When Pd7Te (Fm-3m) is calculated with r2SCAN, the shortest Pd–Pd distance is 2.81 Å and the distance between the nearest palladium and tellurium atoms is 2.81 Å.

When NaSrTbCl$_{6}$ (P$\bar{3}$1c) is calculated with r2SCAN+rVV10, the distance between the nearest terbium and chlorine atoms is 2.65 Å, the distance between the nearest sodium and chlorine atoms is 2.75 Å and the distance between the nearest strontium and chlorine atoms is 2.90 Å.

We ran r2SCAN on Ni2W(CN)8 (I4/mcm) and found that its distance between the nearest carbon and nitrogen atoms is 1.16 Å, its distance between the nearest nickel and nitrogen atoms is 1.82 Å and its distance between the nearest tungsten and carbon atoms is 2.14 Å.

We ran r2SCAN+rVV10 on C15H11ClLiN3O4 (P-1) and found that its distance between the nearest carbon and hydrogen atoms is 1.08 Å, its distance between the nearest carbon and nitrogen atoms is 1.33 Å, its distance between the nearest oxygen and chlorine atoms is 1.44 Å and its distance between the nearest lithium and oxygen atoms is 2.01 Å.

We ran r2SCAN on Ce2Y3PuS6 (C2/m) and found that its distance between the nearest yttrium and sulfur atoms is 2.75 Å, its distance between the nearest plutonium and sulfur atoms is 2.85 Å and its distance between the nearest cerium and sulfur atoms is 2.87 Å.

We ran r2SCAN on WRu$_{3}$ (Pm$\bar{3}$m) and found that its distance between the nearest tungsten and ruthenium atoms is 2.71 Å.

When Pt3SnBi5 (P2/m) is calculated with r2SCAN+rVV10, the distance between the nearest platinum and tin atoms is 2.66 Å and the distance between the nearest platinum and bismuth atoms is 2.73 Å.

We ran r2SCAN on Sr$_{2}$Zn$_{3}$Al$_{5}$ (P$\bar{4}$m2) and found that its distance between the nearest zinc and aluminum atoms is 2.58 Å, its shortest Zn–Zn distance is 2.60 Å, its shortest Al–Al distance is 2.69 Å and its distance between the nearest strontium and aluminum atoms is 3.31 Å.

We ran r2SCAN on lammerite (copper arsenate) and found that its distance between the nearest arsenic and oxygen atoms is 1.67 Å and its distance between the nearest copper and oxygen atoms is 1.90 Å.

We ran r2SCAN on LaNi$_{3}$Zn$_{9}$ (C2/m) and found that its shortest Ni–Ni distance is 2.47 Å, its distance between the nearest nickel and zinc atoms is 2.47 Å and its distance between the nearest lanthanum and zinc atoms is 3.07 Å.

When Pd$_{2}$AgAu (R3m) is calculated with r2SCAN, the shortest Pd–Pd distance is 2.77 Å, the distance between the nearest palladium and silver atoms is 2.81 Å and the shortest Au–Au distance is 2.83 Å.

We ran r2SCAN+rVV10 on RbNaTlSb (R3m) and found that its distance between the nearest sodium and antimony atoms is 3.00 Å, its distance between the nearest sodium and thallium atoms is 3.34 Å and its distance between the nearest rubidium and thallium atoms is 3.74 Å.